Calculated properties

At the DFT-r2SCAN level, a hafnium atom occupying a uranium lattice site (Hf$_{\mathrm{U}}$) in La2O3-type uranium sesquinitride (1 in every 12 substituted) shows a density of states N(E) averaged over approximately E$_{F}$ ± 0.4 eV of 0.573 states/eV per atom, an electron spin polarization in an energy window around E$_{F}$ of 89.91 %, a net spin magnetic moment per cell of 16 μB and a largest local spin magnetic moment μ$_{spin}$ of 1.595 μB.

At the PET-OMAD-S (machine-learned potential) level, BaYAg$_{2}$ [P4/mmm] (remark: without LO-TO splitting) shows a top zone-centre optical mode of 132 cm⁻¹.

At the DFT-HSE06 level, the (110) surface of Cs2RuCl6 [Fm-3m] (3.6 Å film) shows a magnetic moment per atom of 0.22 μB per atom.

According to r²SCAN+D3(BJ), a nanosheet of Zr$_{4}$SnSe$_{10}$ [C2/m] (2 ML) has a cleavage energy of 0.35 J/m2.